Within r2SCAN, LiLaHoAl [F-43m] is found to have an enthalpy of formation of -0.22 eV atom⁻¹.

Within r2SCAN, Y2SiI [Fd-3m, no. 227] is found to have an enthalpy of formation of -1.04 eV atom⁻¹.

Li7F [R-3m] was studied in r2SCAN+rVV10, where its enthalpy of formation equals -0.77 eV atom⁻¹.

Experiment gives CdS (α, wurtzite, P63mc) a formation enthalpy of -34.5 kcal/mol (298 K). rock-salt CdS [Fm-3m] was studied in r2SCAN, where its enthalpy of formation equals -0.73 eV atom⁻¹.

Within PBEsol, K2UZrO6 [Fm-3m, no. 225] is found to have an enthalpy of formation of -2.92 eV atom⁻¹.

Within PBEsol, RbScP2O7 [R3m, no. 160] is found to have an enthalpy of formation of -2.69 eV atom⁻¹.

Within r2SCAN, LiYbSb [Pnma, no. 62] is found to have an enthalpy of formation of -1.06 eV atom⁻¹.

Within r2SCAN, MgPtAl2 [Fm-3m, no. 225] is found to have an enthalpy of formation of -0.50 eV atom⁻¹.